{"compound": "the asymmetric 25.9° tilt grain boundary about [111], (-9 16 -7)/(-1 1 0) in fcc Ir", "method": "DFT-r2SCAN", "excess volume per unit interface area [Å]": 0.40, "shortest iridium-iridium distance [Å]": 2.39}
{"compound": "nitrogen on oxygen's site in a stack of monoclinic HfO2(010) sandwiched between TiN(001) electrodes with 7.5 more oxygen atoms per nm²", "system": "1.5 Å from the electrode's outer plane at interface 1, at a site bonded to 1 Hf + 1 Ti, 9.4×10¹³ per cm²", "method": "DFT-HSE06", "remark": "one site in one model; includes a wider rearrangement of the stack; only its sign was checked against measurements", "change in electron barrier height, ΔΦ_B,n (positive = higher EWF) [eV]": 0.03}
{"compound": "zinc-blende Ge0.5Si0.5", "system": "interstitial Al atom (Al_i), ordered model, charge +1, no free-carrier scattering", "method": "PBEsol (partly with r2SCAN force constants) + T-matrix and Boltzmann transport", "remark": "the same calculation in r2SCAN missed its lab check on dopants that give free carriers; from a small supercell, whose images affect the defect strongly; the real, disordered material conducts heat much less well", "lattice contribution to the thermal conductivity at 300 K with 1 × 10¹⁷ defects per cm³ [W m⁻¹ K⁻¹]": 109, "phononic thermal conductivity at 300 K with 1 × 10¹⁸ defects per cubic centimeter [W m⁻¹ K⁻¹]": 107, "300 K lattice thermal conductivity at a defect density of 1E19 cm-3 [W m⁻¹ K⁻¹]": 97.6, "lattice contribution to the thermal conductivity at 300 K with 1 × 10²⁰ defects per cm³ [W m⁻¹ K⁻¹]": 61.8, "phonon heat conductivity for 1 × 10²¹ defects per cubic centimeter at 300 K [W m⁻¹ K⁻¹]": 26.6}
{"compound": "gas-phase reaction GeH3(NiPr2) → GeH2 + HNiPr2", "method": "ωB97M(2)//PBE0-D3(BJ)", "remark": "not checked against measurements", "enthalpy change of the reaction at 298 K [kJ/mol]": 141.7}
{"compound": "wurtzite AlN doped with 41.7% Y on the cation sites", "system": "stress-free, one quasi-random Al28Y20N48 cell, lowest unconstrained path found for polarization reversal in 48 formula units", "method": "DFT-r2SCAN", "remark": "not checked against measurements", "polarisation switching barrier [meV per formula unit]": 28.8}
{"compound": "bare TiN(100) surface", "system": "surface Ti atom (bonded to 5 N, and to F of the adsorbate; 0.2 Å above the adsorbate-free surface's top heavy atom) beside the adsorbed product of the step MoF6 → MoF5* + F*, coverage 0.86 per nm²", "method": "r2SCAN ΔSCF on r2SCAN+rVV10 geometries", "remark": "its lab check passed, but had no case like this; the program warned about the relaxation's electronic state; may be in another magnetic state; the product may have lower forms", "initial-state Ti 2p3/2 chemical shift referenced to the substrate signal [eV]": 0.83}
{"compound": "epsilon-ZrH2", "space_group": "I4/mmm", "system": "r2SCAN structure", "method": "r2SCAN+SOC", "Fermi velocity averaged over the Fermi surface [×10⁵ m/s]": 5.43}
{"compound": "chlorine-doped SnO2 (space group P42/mnm) with 3.12% of the oxygen substituted (1.7×10²¹ dopant atoms/cm³)", "system": "periodic array of neutral dopants, at the undoped r2SCAN lattice, site symmetry mm2, no spin-orbit coupling", "method": "LAK on r2SCAN geometries", "remark": "the same calculation in HSE06 missed its lab check; another form is close in energy, and other methods may prefer it", "shift of the absorption onset to higher energy on filling the rigid bands of the undoped host with as many electrons [eV]": 1.776, "optical effective mass of the undoped host in the rigid-band approximation at the same electron concentration [m₀]": 0.454, "unscreened plasmon energy of the undoped host at matched electron density in the rigid-band approximation (RBA) [eV]": 2.29}
{"compound": "one Ir atom on free-standing monolayer 1T-HfS2 with two S vacancies, one in each face and as close as they can be", "method": "HSE06+rVV10 on r2SCAN+rVV10 geometries", "remark": "the same calculation in r2SCAN+rVV10 missed its lab check", "adsorption energy at the most stable site, relative to the isolated atom (positive = bound) [eV]": 8.21, "saddle-point energy for permeation relative to the free atom [eV]": -5.83, "energy at the global minimum site vs. adatom on the pristine sheet [eV]": -3.43, "energy change from an adatom on the pristine sheet to the transition state for crossing the sheet [eV]": -1.05}
{"compound": "gaseous AsFBr", "system": "name: bromofluoroarsenic", "method": "ωB97M-V//ωB97X-D3(BJ)", "As 4p AO contribution to the ionized MO (vertical ionization) [%]": 76, "Br 4p AO contribution to the ionized MO (vertical ionization) [%]": 16, "F 2p AO contribution to the ionized MO (vertical ionization) [%]": 7, "r_rms of the orbital vacated on vertical ionisation [Å]": 1.7}
{"compound": "gas-phase dissociative electron attachment e⁻ + SiI(NMe2) → SiI⁻ + NMe2", "method": "CCSD(T)//ωB97X-D3(BJ)", "remark": "not checked against measurements", "minimum energy thermochemically required for the reaction at 0 K [eV]": 2.42}
{"compound": "α-quartz SiO2", "space_group": "P3221, trigonal", "system": "Si self-interstitial (Si_i), net spin 0 μB at charge +4 and 1 μB at charge +3, in a metastable form at charge +3", "method": "DD-r2SCAN", "remark": "one charge is never the lowest (negative U); an unsure charge correction; one vibration describes it poorly; from an extrapolated curve; such values missed their lab check", "Huang–Rhys factor S for relaxation in charge state +3 from the geometry of charge state +4": 160}
{"compound": "capture of a free electron by vapor-phase SbH2(NH2) with dissociation to SbH2⁻ + NH2", "method": "PBE0-D3(BJ)//ωB97X-D3(BJ)", "remark": "not checked against measurements", "minimum energy thermochemically required for the reaction at 0 K [eV]": 1.18}
{"compound": "otherwise H-covered Si(001)-2×1 at ε∥ = −1.5%", "system": "reaction Cl* + H* → HCl(g) (recombinative desorption) at the two atoms of one dimer (Si-Cl and Si-H), 2.29 nm² cell", "method": "transition-state theory on RPBE//r2SCAN+rVV10", "remark": "r2SCAN+rVV10 missed its lab check on barriers; the products lie above the transition state; the saddle may be that of another motion", "base-10 logarithm of the barrier-crossing rate constant in s⁻¹ at 400 °C": -4.1, "base-10 logarithm of the barrier-crossing rate constant in s⁻¹ at 600 °C": 0.2, "base-10 logarithm of the barrier-crossing rate constant in s⁻¹ at 800 °C": 3.0, "base-10 logarithm of the barrier-crossing rate constant in s⁻¹ at 1000 °C": 4.8}
{"compound": "gaseous GeF3(PMe3)", "system": "name: trifluoro(trimethylphosphine)germanium", "method": "ωB97M-V//ωB97X-D3(BJ)", "remark": "not checked against measurements", "IE_ad (cation made up of loosely associated fragments) [eV]": 5.09}
{"compound": "hexagonal SiC", "space_group": "P63mc, hexagonal", "system": "cleavage fracture on (10-10) planes, 4H polytype", "method": "DFT-r2SCAN", "remark": "this method missed its lab check; leaves out plastic flow and lattice trapping", "minimum Griffith mode-I fracture toughness over crack-front directions [MPa m^0.5]": 1.75, "mode I critical stress intensity factor from the Griffith criterion, maximized over crack-front directions [MPa m^0.5]": 1.80}